Calculated properties

With ωB97X-D3(BJ), we obtain for gaseous ZnCl(OiPr) (name: chloro(isopropoxo)zinc) a Zn Hirshfeld charge of 0.58 e, a Cl Hirshfeld charge of -0.30 e and a Hirshfeld charge q(OiPr) of -0.28 e.
Calculations on gaseous Zn(OH)(iPr-amd)⁻ (doublet, anion of: (N,N'-diisopropylacetamidinato)(hydroxo)zinc) with ωB97X-D3(BJ) (remark: the ion is at best metastable) yield a Zn Hirshfeld charge of 0.05 e, a Hirshfeld charge on the hydroxyl group of -0.47 e, a Hirshfeld charge on the N,N'-diisopropylacetamidinato ligand of -0.59 e, a Hirshfeld spin density on Zn of 0.75, a Hirshfeld spin population of the OH ligand of 0.09 and a Hirshfeld spin population on the N,N'-diisopropylacetamidinato ligand of 0.16.
With ωB97X-D3(BJ), we obtain for gaseous ZnMe(OH) (name: hydroxo(methyl)zinc) a Zn Hirshfeld charge of 0.54 e, a total Hirshfeld charge of the methyl group of -0.20 e and a Hirshfeld charge on the hydroxyl group of -0.33 e.
Calculations on gaseous ZnMe2(SMe2)⁺ (doublet, cation of: (dimethyl sulfide)dimethylzinc) with ωB97X-D3(BJ) yield a Zn Hirshfeld charge of 0.50 e, a min. Hirshfeld charge per Me ligand of -0.09 e, a q$_{max}$ (Hirshfeld, single CH3 ligand) of 0.15 e, a Hirshfeld charge on the dimethyl sulfide ligand of 0.45 e, a Hirshfeld spin density on Zn of 0.13 and a minimum stockholder (Hirshfeld) spin population summed over the atoms of one methyl ligand of 0.14.
With ωB97X-D3(BJ), we obtain for gaseous ZnMe(OPh)⁺ (doublet, cation of: methyl(phenoxo)zinc) a Zn Hirshfeld charge of 0.65 e, a total Hirshfeld charge of the methyl group of -0.08 e, a Hirshfeld charge on the phenoxo ligand of 0.43 e, a Hirshfeld spin density on Zn of 0.01, a spin population on the CH₃ ligand from Hirshfeld analysis of 0.00 and a Hirshfeld spin population on the phenoxo ligand of 0.99.
With ωB97X-D3(BJ), we obtain for gaseous Zn(NEtMe)⁺ (triplet, cation of: (ethylmethylamido)zinc) (remark: the ion is at best metastable) a Zn Hirshfeld charge of 0.55 e, a Hirshfeld charge on the NEtMe ligand of 0.45 e, a Hirshfeld spin density on Zn of 0.88 and a NEtMe spin population (Hirshfeld) of 1.12.
With ωB97X-D3(BJ), we obtain for gaseous ZnMe(NHtBu)⁺ (doublet, cation of: (tert-butylamido)(methyl)zinc) a Zn Hirshfeld charge of 0.62 e, a total Hirshfeld charge of the methyl group of -0.09 e, a Hirshfeld charge on the tert-butylamido ligand of 0.47 e, a Hirshfeld spin density on Zn of 0.05, a spin population on the CH₃ ligand from Hirshfeld analysis of -0.01 and a Hirshfeld spin population on the tert-butylamido ligand of 0.96.
Calculations on gaseous ZnMe2(py)⁻ (doublet, anion of: dimethyl(pyridine)zinc) with ωB97X-D3(BJ) yield a Zn Hirshfeld charge of 0.40 e, a charge per CH3 ligand (Hirshfeld) of -0.38 e, a Hirshfeld charge on the pyridine ligand of -0.64 e, a Hirshfeld spin density on Zn of 0.02, a Hirshfeld spin on each CH₃ ligand of 0 and a Hirshfeld spin population on the pyridine ligand of 0.97.
With ωB97X-D3(BJ), we obtain for gaseous ZnEt (name: ethylzinc) a Zn Hirshfeld charge of 0.20 e, a total Hirshfeld charge of the C₂H₅ ligand of -0.20 e, a Hirshfeld spin density on Zn of 0.71 and a Hirshfeld ρ$_{spin}$(C₂H₅) of 0.29.
With ωB97X-D3(BJ), we obtain for gaseous ZnH(NEtMe)⁻ (doublet, anion of: (ethylmethylamido)hydridozinc) (remark: the ion is at best metastable) a Zn Hirshfeld charge of -0.14 e, a Hirshfeld partial charge on the terminal hydrogen bound to the central zinc of -0.25 e, a Hirshfeld charge on the NEtMe ligand of -0.61 e, a Hirshfeld spin density on Zn of 0.76, a Hirshfeld spin population of the monatomic H ligand on the central Zn of 0.08 and a NEtMe spin population (Hirshfeld) of 0.16.
Calculations on gaseous ZnCl2(AsH3)⁻ (doublet, anion of: (arsine)dichlorozinc) with ωB97X-D3(BJ) yield a Zn Hirshfeld charge of 0.04 e, a Hirshfeld partial charge on each chlorine atom of -0.49 e, a Hirshfeld charge on the arsine ligand of -0.07 e, a Hirshfeld spin density on Zn of 0.78, a Hirshfeld atomic spin population of each Cl of 0.09 and a Hirshfeld spin population on the arsine ligand of 0.05.
With ωB97X-D3(BJ), we obtain for gaseous Zn(Me-amd)2⁻ (doublet, rearranged, anion of: bis(N,N'-dimethylacetamidinato)zinc) (remark: the ion is at best metastable) a Zn Hirshfeld charge of 0.17 e and a Hirshfeld spin density on Zn of 0.71.
With ωB97X-D3(BJ), we obtain for gaseous Zn(OMe)2⁻ (doublet, anion of: dimethoxozinc) a Zn Hirshfeld charge of 0.09 e, a lowest Hirshfeld charge on a single methoxo ligand of -0.55 e, a highest Hirshfeld charge on a methoxy ligand of -0.54 e, a Hirshfeld spin density on Zn of 0.81, a minimum Hirshfeld spin population on a single methoxide ligand of 0.07 and a highest net spin population on one methoxy moiety from Hirshfeld partitioning of 0.13.
With ωB97X-D3(BJ), we obtain for gaseous ZnH(NMe2)⁺ (doublet, cation of: (dimethylamido)hydridozinc) a Zn Hirshfeld charge of 0.63 e, a Hirshfeld partial charge on the terminal hydrogen bound to the central zinc of -0.08 e, a NMe₂ fragment Hirshfeld charge of 0.45 e, a Hirshfeld spin density on Zn of 0.04, a Hirshfeld spin population of the monatomic H ligand on the central Zn of -0.01 and a Hirshfeld spin population on the dimethylamido ligand of 0.97.
Calculations on gaseous ZnMe(SiH3) (name: methyl(silyl)zinc) with ωB97X-D3(BJ) yield a Zn Hirshfeld charge of 0.42 e, a total Hirshfeld charge of the methyl group of -0.24 e and a summed Hirshfeld charge of the atoms in the silyl ligand of -0.18 e.
Calculations on gaseous ZnMe(OCH2CF3)⁺ (doublet, cation of: methyl(2,2,2-trifluoroethoxo)zinc) with ωB97X-D3(BJ) yield a Zn Hirshfeld charge of 0.63 e, a total Hirshfeld charge of the methyl group of -0.03 e, a Hirshfeld charge on the 2,2,2-trifluoroethoxo ligand of 0.40 e, a Hirshfeld spin density on Zn of 0.02, a spin population on the CH₃ ligand from Hirshfeld analysis of 0.00 and a Hirshfeld spin population on the 2,2,2-trifluoroethoxo ligand of 0.98.